{"compound": "amorphous phase of As₂Se₃", "system": "reaction As-As + HCl → As-Cl + H-As of one molecule with one As-As bond, at one 2.53 Å bond picked for a low product, with the attacked As bonded to 2 Se and 1 As, and the leaving As to 1 Se and 2 As at angles of 85° and 95° to the bond, before the molecule comes", "method": "r2SCAN+rVV10", "remark": "a learned potential made the glass", "q_Bader(attacked As) [e]": 0.35, "QTAIM charge of the leaving As atom [e]": 0.22}